{"formula": "PtSi", "sg": "#62", "case": "(001) surface, MnP structure type, b < a < c setting, 17.9 Å thick slab, 1×1 relaxation cell, cut across an interplanar spacing of 0.98 Å, both faces Si-terminated", "xc": "r²SCAN", "remark": "in r2SCAN the structure is unstable, or nearly so, even before it's strained", "work function φ [eV]": 4.89, "experiment": "PtSi (Pnma): work function 4.97 eV"}